Formula, Space group, System, Theory, Remark, Result
InGaZnO4, P2/m, "F on O's site next to interstitial F, Ga and Zn ordered in rows, charge 0, on the O site with 2 Ga at 1.89 to 1.90 Å and 2 Zn at 1.99 to 2.34 Å, atom: Ga with 4 O at 1.89 to 2.11 Å and 2 F at 1.90 to 1.98 Å, 1.9 Å from the defect", HSE06 ΔSCF on r2SCAN geometries, "such values missed their lab check, which had only other elements", core-level Ga 2p binding-energy shift (relative to the perfect crystal) -0.01 eV
beta-Ga2O3, C2/m, "Mg on Ga's site next to a vacancy of O, charge +1, on the O site with 4 Ga at 1.87 to 2.08 Å and the Ga site with 6 O at 1.94 to 2.08 Å, atom: Ga with 5 O at 1.86 to 2.05 Å, 2.3 Å from the defect", r2SCAN ΔSCF, "such values missed their lab check, which had only other elements", core-level Ga 2p binding-energy shift (relative to the same site in the perfect crystal) 0.64 eV; core-level Ga 2p binding-energy shift (relative to the mean over Ga's sites in the perfect crystal) 0.60 eV; initial-state part of the Ga 2p shift (relative to the same site in the perfect crystal) 0.68 eV; final-state (screening) part of the Ga 2p shift (relative to the same site in the perfect crystal) -0.04 eV
amorphous In-Ga mixed oxide with a molar In-to-Ga ratio of 3:1, -, "Ga atom (neighbours O at 1.80, 1.86 and 1.87 Å; H at 1.62 Å; nearest metal In at 3.01 Å; 1.62 Å from the defect) at an O vacancy holding one H (charge +1; as H on metal; the missing O was bonded to 1 In and 2 Ga; nearest metals Ga at 1.7 Å, In at 2.2 Å, Ga at 2.4 Å, Ga at 2.7 Å and Ga at 3.5 Å)", r2SCAN ΔSCF, "not checked against measurements; a learned potential made the glass; without the cell's charged background, about 0.2 eV higher per unit of positive charge", core-level Ga 2p binding-energy shift (relative to its element's mean in the defect-free film) 0.03 eV